DFT results

formula	space group	theory	density [g/cm³]	mean distance to the nearest neighbour [Å]	lattice constant a [Å]	lattice constant b [Å]	lattice constant c [Å]	mean distance from the Ta site to its 12 nearest neighbours [Å]
AgCoTa$_2$	Pmm2	DFT (PBEsol)	14.30	2.735	2.775	4.542	4.870	2.794